{"formula": "AuNiTaTi", "sg": "P4mm", "case": "(110) surface, 6.7 Å thin film", "xc": "PET-OMat-S (machine-learned potential)", "specific surface energy [J m-2]": 1.95}
{"formula": "Cd2SnS2Se", "sg": "P3m1", "case": "(11-20) surface, 9.9 Å film", "xc": "WC", "remark": "doubtful: it includes the strain energy of another functional's geometry", "specific surface energy [J m-2]": 0.51}